DFT results

With PET-OMat-S+D3(BJ) (machine-learned potential), we obtain for ZrTeBrI in R3m a volume of 31.2 Å³ per atom.
With SOGGA11, we obtain for Sr2ZnPBi in Cmc21 (under 2 GPa) a volume of 29.5 Å³ per atom.
Calculations on SrMgPt2Si2 in P-3m1 with DFT (LDA) (remark: doubtful: it includes the strain energy of another functional's geometry) yield a formation energy of -0.85 eV per atom.
Calculations on ordered Sr0.5Ca0.5Se2 in Imma with SevenNet-l3i5 (machine-learned potential) yield a volume of 28.7 Å³ per atom.